Simulation summary

Q: What does AM05 give for LaPdAs (F-43m)?
A: The frequency of the lowest Γ-point optical mode (negative values denote imaginary frequencies) is 113.2 cm⁻¹.

Task: estimate the PET-MAD-S 1.6 (machine-learned potential) result for Sc2GaAl2N5 (R-3m).
Answer: frequency of the lowest Γ-point optical mode (negative values denote imaginary frequencies) 110.1 cm⁻¹ and κL perpendicular to c at 300 K 10.94 W/m·K

Task: estimate the PBEsol result for MgRuO4 (Pnc2).
Answer: frequency of the lowest Γ-point optical mode (negative values denote imaginary frequencies) 159.0 cm⁻¹

Task: estimate the PBEsol result for NbRu5 (Cmmm).
Answer: frequency of the lowest Γ-point optical mode (negative values denote imaginary frequencies) 121.4 cm⁻¹

Q: What does PBEsol give for Zr2N2O (I4/mmm)?
A: The frequency of the lowest Γ-point optical mode (negative values denote imaginary frequencies) is 163.2 cm⁻¹, the average electronic part of the relative permittivity is 5.899, the direction-averaged lattice contribution to the thermal conductivity at 300 K is 22.73 W/m·K, the κL perpendicular to c at 300 K is 27.15 W/m·K, the average κL at 300 K (isotopically pure) is 23.07 W/m·K and the direction-averaged n(0) is 2.429.

Q: What does PET-MAD-S 1.6+D3(BJ) (machine-learned potential) give for NaLi3Se2 (P-4m2)?
A: The frequency of the lowest Γ-point optical mode (negative values denote imaginary frequencies) is 98.10 cm⁻¹, the direction-averaged lattice contribution to the thermal conductivity at 300 K is 3.365 W/m·K, the κL perpendicular to c at 300 K is 3.609 W/m·K, the lattice thermal conductivity κL along c at 300 K is 2.877 W/m·K and the average κL at 300 K (isotopically pure) is 3.425 W/m·K.

Q: What does HSE12s give for Sr2CaInO (P4/mmm)?
A: The frequency of the lowest Γ-point optical mode (negative values denote imaginary frequencies) is 71.94 cm⁻¹.

Task: estimate the PBEsol result for MgScCu4 (F-43m) (+2% uniaxial strain along [111]).
Answer: frequency of the lowest Γ-point optical mode (negative values denote imaginary frequencies) 114.4 cm⁻¹

Q: What does PBEsol give for In2O3 (indium oxide) (R3m)?
A: The frequency of the lowest Γ-point optical mode (negative values denote imaginary frequencies) is 90.99 cm⁻¹, the direction-averaged lattice contribution to the thermal conductivity at 300 K is 5.686 W/m·K, the κL perpendicular to c at 300 K is 5.901 W/m·K and the average κL at 300 K (isotopically pure) is 5.689 W/m·K.
Measurements on In2O3 (Ia-3) find a thermal conductivity of 10 W/(m K) (ceramic, 298 K, approximate value). Measurements on In2O3 (cubic, Ia-3) find a thermal conductivity of 13.09 W/(m K) (single crystal, 298 K).

Task: estimate the r2SCAN+D3(BJ) result for 1T-tantalum ditelluride (P-3m1).
Answer: frequency of the lowest Γ-point optical mode (negative values denote imaginary frequencies) 115.2 cm⁻¹

Q: What does PET-MAD-S 1.6 (machine-learned potential) give for MgAu2ZnSn (P3m1)?
A: The frequency of the lowest Γ-point optical mode (negative values denote imaginary frequencies) is 38.88 cm⁻¹.

Task: estimate the rVV10 result for Tl2ICl (Amm2) (-1% isotropic strain within the (001) plane).
Answer: frequency of the lowest Γ-point optical mode (negative values denote imaginary frequencies) 17.31 cm⁻¹

Q: What does PBEsol give for InGaPSb (Pmm2) (+1.5% uniaxial deformation along [100])?
A: The frequency of the lowest Γ-point optical mode (negative values denote imaginary frequencies) is 29.78 cm⁻¹.

Task: estimate the WC result for β-molybdenum digermanide (I4/mmm) ([001], [100] shear strain component = +4.5%).
Answer: frequency of the lowest Γ-point optical mode (negative values denote imaginary frequencies) 180.4 cm⁻¹

Task: estimate the r2SCAN result for TaVPt6 (Cmmm).
Answer: frequency of the lowest Γ-point optical mode (negative values denote imaginary frequencies) 58.44 cm⁻¹

Q: What does HSE06+D3(BJ) give for TaNb2S6H3 (Cm)?
A: The frequency of the lowest Γ-point optical mode (negative values denote imaginary frequencies) is 151.7 cm⁻¹.